Simulation summary

[r²SCAN+U] monoclinic ZnMn₂(PO₄)₂·H₂O [No. 14]: net magnetic moment = 0.00 μB per atom
[r²SCAN] orthorhombic AlFeB [No. 63]: formation energy = -0.18 eV per atom
[r²SCAN+rVV10] tetragonal ordered CdTe₀.₂₅Se₀.₇₅ [No. 115]: volume = 29.9 Å³ per atom
[r²SCAN] orthorhombic Cr₃Ti₂HfGe₃ [No. 38]: bulk modulus = 124 GPa
[r²SCAN+rVV10] monoclinic SnBi₂O₄ [No. 14]: density = 8.39 g/cm³, energy above competing phases = 334 meV/atom, cohesive energy = 4.02 eV/atom, states at Fermi level = 0.20 per eV per atom
[r²SCAN+rVV10] HfP2Se6 [P-31c]: volume = 27.1 Å³ per atom
[r²SCAN] NaLiGe2 [I-42d], no spin: density = 2.63 g/cm³, cohesive energy = 2.77 eV/atom
[r²SCAN] La2MnAlSi2 [P-3m1]: volume = 23.3 Å³ per atom
[r²SCAN+rVV10] tetragonal NiSe (001) [No. 129]: work function = 5.11 eV
[r²SCAN] orthorhombic MnBa₃Ge₄Sb₂ [No. 63]: density = 5.64 g/cm³, energy above competing phases = 97 meV/atom, cohesive energy = 3.63 eV/atom, states at Fermi level = 0.40 per eV per atom
[r²SCAN+U] monoclinic VTi₂O₅ [No. 9]: largest altermagnetic splitting = 0.10 eV, mean altermagnetic splitting = 0.017 eV, lead of the best altermagnetic order over the best other = 4.9 meV per magnetic atom
[r²SCAN] hexagonal Cr₆Ti₃Zr₃Ge₅Si (202̄1) [No. 189]: surface energy = 2.16 J/m²